* ScGaAl6N8 [C2/m, #12], +0.75% biaxial strain in the (100) plane: DFT (PBEsol) electron effective mass m* 0.65 m0
* W7Mo [C2/m, #12], -1.2% biaxial strain in the (001) plane: DFT (PBEsol) density of electronic states g(E) within roughly 0.2 eV on either side of the Fermi level 0.493 states/eV per atom, strain energy per atom 8.001 meV/atom, average in-plane stress (tensile positive) -6.918 GPa
* LuTe [F-43m]: DFT (PBEsol) formation energy per atom -0.63 eV/atom
* Ni2Ag3Cu2Ga [Pmmm]: DFT (PBEsol) N(E_F) 0.310 states/eV per atom